Simulation summary

| crystal | system | theory | remark | result |
|---|---|---|---|---|
| an antiparallel bilayer of boron phosphide on MoS2 with its upper layer shifted 5/6 of the cell's long diagonal from AbA Ac stacking | sites lettered from the bottom, anions in capitals, strained to a common lattice, AbA Ba is at 1/3 | r²SCAN+rVV10 | not checked against measurements | energy relative to AbA Ba stacking 5.57 meV per unit cell; vertical distance between the nearest atomic planes of adjacent layers 3.578 angstrom; potential step ΔV (upper minus lower vacuum) 167.4 mV |
| antiparallel bilayer of boron phosphide on WS2 midway between AbA Ba and AbA Cb stacking | stacking written from the bottom layer up, anion sites capitalized, lattice mismatch fully accommodated by strain | optB86b-vdW | not checked against measurements; sensitive to the choice of valence shells | energy relative to AbA Ba stacking -5.28 meV per unit cell; vertical distance between the nearest atomic planes of adjacent layers 3.437 angstrom |